At the r2SCAN+rVV10 shifted to the HSE06 gap level, Ba2HfSeS3 (Immm) shows a refractive index in the long-wavelength limit of 2.52, a high-frequency dielectric constant of 6.37, an index of refraction n for 589 nm light of 2.74, a long-wavelength refractive-index anisotropy of 0.073, a birefringence (λ = 589 nm) of 0.093 and a photon energy at which the direct absorption coefficient reaches 1 μm⁻¹ of 1.71 eV.